Calculated properties

| Formula | Space group | experimental value | Functional | Result |
|---|---|---|---|---|
| Sc2AgSn | Fm-3m | - | r2SCAN | occupation n_3d per Sc atom 1.9; centre of gravity of the occupied Sc 3d states with respect to the Fermi energy -1.78 eV; occupation n_4d per Ag atom 9.8; centre of gravity of the occupied Ag 4d states with respect to the Fermi energy -5.42 eV; occupation n_5s per Sn atom 1.4; centre of gravity of the occupied Sn 5s states with respect to the Fermi energy -8.15 eV |
| La4Rh2Cu | Cm | - | r2SCAN | calculated E_gap 0.00 eV |
| Tl2VBr2Cl4 | C2/m | - | r2SCAN+U+rVV10 | elastic tensor component C11 26.5 GPa; elastic tensor component C12 17.6 GPa; elastic tensor component C13 24.4 GPa; elastic tensor component C22 29.7 GPa; elastic tensor component C23 17.2 GPa; elastic tensor component C33 27.3 GPa |
| TiRh4Ga3 | P4/mmm | - | r2SCAN | color coordinate L* 77; a* (CIELAB colour) -4; CIE b* 0.00; C* (CIELAB color) 4 |
| tetradymite-type Bi2Te2Se | R-3m | - | r2SCAN+rVV10 | occupation n_6s per Bi atom 2.0; DOS-weighted average of E − E_VBM over occupied Bi 6s states -10.70 eV; occupation n_6p per Bi atom 2.5; occupation n_5s per Te atom 1.9; DOS-weighted average of E − E_VBM over occupied Te 5s states -10.71 eV; occupation n_5p per Te atom 4.3 |
| Mg8Zn2Ga | C2/m | - | r2SCAN | imaginary part of the interband dielectric function at 0.5 eV 108; imaginary part of the interband dielectric function at 0.75 eV 54; imaginary part of the interband dielectric function at 1 eV 51; imaginary part of the interband dielectric function at 1.25 eV 67; imaginary part of the interband dielectric function at 1.5 eV 50; imaginary part of the interband dielectric function at 2 eV 26 |
| IrPt3Sn4 | P2/m | - | r2SCAN | density of states at the Fermi level 0.39 per eV per atom |
| Ca2AgBiSe4 | P2/m | - | r2SCAN+rVV10 | b-axis hole mass m_h,b 0.29 m_e; effective hole mass 7° away from the [101] direction 0.66 m_e; effective hole mass 7° away from the [10−1] direction 8.7 m_e |
| Na2PdSnF8 | P-1 | - | r2SCAN shifted to the HSE06 gap | refractive index n at 44° from [010] (λ = 589 nm) 1.43; principal refractive index at 589 nm (axis inclined 26° to c) 1.49; n(589 nm) at 44° from the a axis 1.54 |
| Cu3Al | P63/mmc | Cu3Al (phase not stated): formation enthalpy -16.8 kcal/mol (298 K) | r2SCAN | heat of formation -0.20 eV per atom |
| chromium arsenate | Cmcm | - | r2SCAN+U | conduction-band effective mass along a 0.92 m_e; effective electron mass in the b direction 1.1 m_e; electron effective mass m_e* along the c direction 1.2 m_e |
| LiGd4AuO8 | Cmmm | - | r2SCAN | separation of the two highest valence bands in the VBM spin channel 0.12 eV |
| Mg12PdCu6 | Im-3 | - | r2SCAN | unscreened Drude plasma frequency ħω_p 4.87 eV; lowest bulk plasmon energy 10.90 eV; plasmonic quality factor −ε_1/ε_2 at 633 nm 1.7; total solar absorptance of an opaque surface 18 %; T_vis of a 10 nm film 24 %; ⟨ε_2^inter⟩ (800–2500 nm) 72 |
| EuCmV2O8 | I-4m2 | - | r2SCAN | occupation n_5d per Eu atom 1.1; DOS-weighted average of E − E_VBM over occupied Eu 5d states -3.19 eV; occupation n_4f per Eu atom 6.1; DOS-weighted average of E − E_VBM over occupied Eu 4f states -1.27 eV; Cm 6d PDOS per atom integrated over occupied states 1.1; center of gravity of occupied Cm 6d states relative to the valence band edge E_v -3.20 eV |
| Pt3Ag3Au | P63/m | - | r2SCAN | density of states at the Fermi level with spin-orbit coupling 0.48 per eV per atom |
| K3MgPu2O9 | P-3m1 | - | r2SCAN | DOS effective mass m_d* of the conduction band 3.5 m_e; electron effective density of states (Nc) at 300 K 1.6e+20 cm^-3; energy offset of the next same-spin conduction band 0.16 eV; spin splitting between the conduction band edges 0.19 eV; effective hole mass 5.8 m_e; density-of-states mass m_d* for holes 3.1 m_e |
| EuSnP | P4/nmm | - | r2SCAN+rVV10 | ρλ along the worst axis 29.1 ×10⁻¹⁶ Ω m²; current spin polarisation P -29 % |
| Sc6Ge2AsS3 | C2/m | - | r2SCAN | real part of the relative permittivity at 633 nm 5.4; imaginary relative permittivity (2nk) at 633 nm 13 |
| C12H16F6O6 | P21212 | - | r2SCAN+rVV10 | valence-band separation E_v1 − E_v2 0.00 eV |
| La8MgCo4 | C2/m | - | r2SCAN | density of states at the Fermi level 0.81 per eV per atom |
| Ni6InAl | P4/mmm | - | r2SCAN | imaginary part of the interband dielectric function at 3 eV 8.6; imaginary part of the interband dielectric function at 5 eV 7.7 |
| TaOSCl7 | Pnma | - | r2SCAN+rVV10 | zz component of the Ta electric-field-gradient tensor in its principal axis system 18.8 ×10²¹ V/m²; η of the EFG at Ta 0.08; magnitude of the Ta quadrupole coupling constant 1438 MHz; highest NQR transition frequency for Ta 308 MHz; zz component of the O electric-field-gradient tensor in its principal axis system 13.2 ×10²¹ V/m²; η of the EFG at O 0.02 |
| Sc3Pt12Al | P4/mmm | - | r2SCAN | density of states at the Fermi level 0.67 per eV per atom |
| manganese bismuth selenide | Fd-3m | - | r2SCAN+rVV10 | formation energy relative to the convex hull 51 meV/atom; atomisation energy per atom 3.29 eV per atom; volumetric mass density 6.52 g/cm³; DFT+SOC formation energy -0.444 eV per atom |